| Compound | Space group | Method | Result |
|---|---|---|---|
| NiPd<sub>4</sub>Zn<sub>3</sub> | P4/mmm | r²SCAN with spin–orbit coupling | orbital moment of Pd for c-axis magnetisation 0.000 μB; palladium orbital moment m<sub>orb</sub> for S ∥ a 0.002 μB |
| Ag<sub>2</sub>SeBr<sub>8</sub> | P-1 | r²SCAN+rVV10 shifted to the HSE06 gap | coefficient of direct absorption for 589 nm light 12 per μm |
| Na<sub>2</sub>CuP | Cmcm | HSE06 with spin–orbit coupling | Seebeck coefficient S<sub>a</sub> of the undoped material at 600 K 127 μV K⁻¹; Seebeck coefficient S<sub>a</sub> of the undoped material at 900 K -52 μV K⁻¹; undoped thermopower at 600 K with ∇T along b -426 μV K⁻¹; undoped thermopower at 900 K with ∇T along b -385 μV K⁻¹; Seebeck coefficient S<sub>c</sub> of the undoped material at 600 K -780 μV K⁻¹; Seebeck coefficient S<sub>c</sub> of the undoped material at 900 K -528 μV K⁻¹ |
| Mn<sub>2</sub>CuZn<sub>6</sub> | P6/mmm | r²SCAN with spin–orbit coupling | MCA constant 0.27 MJ/m³; magnetocrystalline energy 0.11 meV per magnetic atom |